Calculated properties

With PET-MAD-S 1.6 (machine-learned potential), we obtain for Sn2Sb3As3 [Fmm2] an average volume per atom of 26.6 A^3/atom. Calculations on Pb5Se3Te2 [Immm] (at 1 GPa) with DFT (r2SCAN) yield a lowest zone-centre optic mode frequency (negative when imaginary) of -31.64 cm-1.